Al5Ag (space group P-3m1, no. 164) | PET-OMAD-S (machine-learned potential) (remark: without LO-TO splitting) | highest optical phonon frequency at Γ 318 cm⁻¹
Ca2SOCl2 (space group C2, no. 5) | HSE06+D3 | mass density 2.385 g/cm3 | nearest-neighbor distance averaged over all atoms 2.230 Å | average nearest-neighbor distance for oxygen atoms 1.663 Å | average nearest-neighbor distance for sulfur atoms 1.663 Å
Mo (space group Pm-3n) | HSE06 | density of states N(E) averaged over approximately E_F ± 0.2 eV 0.391 states/eV per atom
NiNbTa (space group Fmmm, no. 69), neutral v(Ta), 36-atom cell | vdW-DF2 | density of states N(E) averaged over approximately E_F ± 0.4 eV 1.038 states/eV per atom
Heusler SnPd2Y(110), 4.7 Å film | HSE06 | workfunction 3.22 eV
AlPdPtMg (space group F-43m, no. 216) | MACE-MPA-0 (machine-learned potential) (remark: without LO-TO splitting) | highest optical phonon frequency at Γ 288 cm⁻¹
Ca3MgIn12 (space group P4/mmm), neutral In vacancy (site 5 of 5), 32-atom cell | r²SCAN | mean outward displacement of first-shell atoms from the defect site -0.083 Å | largest host-atom relaxation distance 0.240 Å
MgMnRh2 (space group P4/mmm), neutral Rh-on-Mg antisite, 32-atom cell, from the pure elements | PBEsol | E_form 2.05 eV